Calculated properties

VTaO4 (I4_1md, #109)
functional: RPBE
density of states within about 0.4 eV of the Fermi energy: 0.330 states/eV per atom
spin polarisation of the electronic states near the Fermi level: 98.37 %
largest local magnetic moment (spin contribution): 1.769 μ_B

Al3Sn (I4/mmm, #139), neutral point defect V_{Al} (site 1 of 2), 32-atom cell
functional: DFT (r2SCAN)
density of states within about 0.4 eV of the Fermi energy: 0.449 states/eV per atom